Simulation summary

isolated Pd(ads) at step B (triangular microfacet) of Zn(0001) by transition-state theory on PBEsol with r2SCAN+rVV10's prefactor (remark: the same calculation in r2SCAN+rVV10 missed its lab check on barriers; the adatom is metastable, as it's lower once it enters or rearranges the surface; the prefactor is assumed, and may be tenfold off; only a scale, as the barrier is under 3 kT) → rate per path of descending the step by exchange (25 °C) 1.4e+12 s⁻¹, rate per path of descending the step by exchange (100 °C) 1.5e+12 s⁻¹, rate per path of descending the step by exchange (250 °C) 1.6e+12 s⁻¹, rate per path of descending the step by exchange (400 °C) 1.6e+12 s⁻¹
a single Ti adatom at an A step (with a square microfacet) of Ag(111) by transition-state theory on RPBE with r2SCAN+rVV10's prefactor (remark: the same calculation in r2SCAN+rVV10 missed its lab check on barriers; the adatom is metastable, as it's lower once it enters or rearranges the surface; the prefactor is assumed, and may be tenfold off; only a scale, as the barrier is under 3 kT) → rate per path of descending the step by exchange (25 °C) 4.4e+11 s⁻¹, rate per path of descending the step by exchange (100 °C) 5.8e+11 s⁻¹, rate per path of descending the step by exchange (250 °C) 8e+11 s⁻¹, rate per path of descending the step by exchange (400 °C) 9.5e+11 s⁻¹
Sn adatom at a close-packed Pt(100) step by transition-state theory on RPBE with r2SCAN+rVV10's prefactor (remark: the same calculation in r2SCAN+rVV10 missed its lab check on barriers; the prefactor is assumed, and may be tenfold off) → rate per path of descending the step by exchange (25 °C) 0.0016 s⁻¹, rate per path of descending the step by exchange (100 °C) 1.9 s⁻¹, rate per path of descending the step by exchange (250 °C) 5600 s⁻¹, rate per path of descending the step by exchange (400 °C) 480000 s⁻¹